Compound  Case  Method  ΔEf [eV/atom]
magnesium titanium trioxide  two-dimensional (2D) nanosheet  DFT (PBEsol)  -2.7